Computed values

| Formula | Symmetry | Method | Remark | Purely electronic Pockels coefficient r42 [pm/V] | Purely electronic Pockels coefficient r23 [pm/V] | Purely electronic Pockels coefficient r31 [pm/V] | Purely electronic Pockels coefficient r53 [pm/V] | Purely electronic Pockels coefficient r21 [pm/V] | Purely electronic Pockels coefficient r62 [pm/V] |
|---|---|---|---|---|---|---|---|---|---|
| Ga3AsTe2Se | Cm | r²SCAN and r²SCAN+rVV10 | signs depend on the cell's orientation | 4.01 | 3.82 | 3.47 | 3.40 | 1.90 | 2.04 |